Simulation summary

Task: estimate the EAM (force field) result for Ti$_{2}$Cu$_{7}$ in C2/m.
Answer: lowest zone-centre optic mode frequency (negative when imaginary) 73.54 cm-1

Task: estimate the SevenNet-0 (machine-learned potential) result for HfAg$_{8}$ in I4/mmm.
Answer: lowest zone-centre optic mode frequency (negative when imaginary) 68.63 cm-1

Q: What does GGA-PBEsol give for UReB$_{3}$ in P6$_{3}$/mmc (biaxial ε$_{∥}$ = +2.4%, (0001) plane)?
A: The lowest zone-centre optic mode frequency (negative when imaginary) is 123.0 cm-1.

Task: estimate the SevenNet-0 (machine-learned potential) result for CaNi$_{2}$Sb$_{2}$ in I4/mmm.
Answer: lowest zone-centre optic mode frequency (negative when imaginary) -44.28 cm-1